rev-vdW-DF2 run on CH2NH adsorbed on the Al-terminated θ-CuAl2(001) surface (remark: this method missed its lab check) finished: ΔE_ads (negative for stable adsorption) = -2.54 eV, formation energy referenced to gas-phase CH4, NH3 and H2 = -0.13 eV
r²SCAN run on amorphous ternary oxide containing gallium and zinc in a mole ratio of 1 to 5, O atom (bonded to 4 Zn; 2.07 Å from the defect) at an O vacancy holding two H (charge +2; as one H on metal and a hydroxyl; the missing O was bonded to 4 Zn; nearest metals Zn at 2.1 Å, Zn at 2.2 Å, Zn at 2.3 Å, Zn at 2.8 Å and Zn at 3.7 Å) (remark: not checked against measurements; a learned potential made the glass; without the cell's charged background, about 0.2 eV higher per unit of positive charge; with the core hole its sign may differ) finished: initial-state O 1s core-level binding energy shift relative to the O average in the defect-free film = 0.23 eV, O 1s binding energy shift in the initial-state approximation, relative to the same atom without the defect = 0.44 eV